Simulation summary

Q: What does LAK on r2SCAN geometries give for an O atom (bonded to 2 In and 2 Zn; 3.12 Å from the defect) at interstitial H (charge +1; as a hydroxyl; nearest metals Zn at 2.3 Å, Ga at 2.5 Å, Zn at 2.6 Å, Ga at 2.7 Å and Zn at 3.4 Å) in amorphous InGaZnO4 (remark: such values missed their lab check; a learned potential made the glass)?
A: The quadrupole coupling C_Q of ¹⁷O is 1.60 MHz.